First-principles data

Compound	Symmetry	Case	Method	Remark	Result
Cu2Ga2HfSnO8	Imm2, orthorhombic	at the lattice parameters of Cu2In2HfSnO8	r2SCAN meta-GGA	-	mean distance to the closest neighbouring atom 2.049 Å; mean distance between the gallium site and the 6 closest atoms 2.092 Å
Li2FeCl4	Cmmm, orthorhombic	-	PET-OMat-S (machine-learned potential)	-	B0 23 GPa
Ag2Au2TeSe	Amm2	-	DFT (PBE)	-	atomic volume 26.3 Å^3/atom
Mg2GePBr3	P4/mmm, tetragonal	-	PET-OMAD-S (machine-learned potential)	without LO-TO splitting	maximum zone-center phonon frequency (no LO-TO splitting) 235 1/cm
ordered Hf0.8Ti0.2C	Immm, orthorhombic	(100)-plane biaxial strain: -1.6%	r2SCAN meta-GGA	-	unit-cell edge length a 3.266 Å; lattice parameter b 4.512 Å; cell length c 15.93 Å; mass per unit volume 11.63 g/cm³; mean distance to the closest neighbouring atom 2.251 Å; minimum first-shell coordination distance d_min of Hf 2.256 Å
Hf2NbTiO8	P-4m2, tetragonal	-	DFT (PBE)	-	mass per unit volume 7.986 g/cm³; mean distance to the closest neighbouring atom 2.016 Å; unit-cell edge length a 3.542 Å; cell length c 10.37 Å; mean distance between the niobium site and the 4 closest atoms 2.003 Å
Mg4Zn3O7	R-3m, rhombohedral	+3% strain applied along the [1-100] axis	r2SCAN meta-GGA	-	hole effective mass (harmonic mean over directions) 1.252 m₀; E(ε) − E(0) 6.748 meV per atom; axial stress under uniaxial loading (tensile positive) 7.565 GPa
ordered RbTa0.5Nb0.5O3	Fm-3m, cubic	-	DFT (PBEsol)	-	me* 0.38 m₀